amorphous SiO2 with a surface OH density of 4.1 nm⁻², band of the rock of CH2 bonded to C and Si (the higher in wavenumber of 2 such; one mode per cell) at the reacting site after the step O-H* + Si(nPr)(OMe)3 → O-Si(nPr)(OMe)2* + MeOH, 1.5 nm² per periodic cell
functional: PBEsol
remark: not checked against measurements; one small patch, and a learned potential made the glass; the product may have lower forms
infrared intensity (per cell, field normal to the surface): 0.2 km/mol

Si(100)-(2×1), with one NH2 and one H on each dimer, and every NH2 on the same side of the row, band of the antisymmetric N-H stretch of NH2 bonded to Si (one mode per cell) at the reacting site after the step N-H* + SiMe3(NMe2) → N-SiMe3* + HNMe2, 1.2 nm² cell
functional: PBEsol
remark: not checked against measurements; the product may have lower forms; rough, from few k-points
infrared intensity (per cell, summed over both in-plane directions): 54 km/mol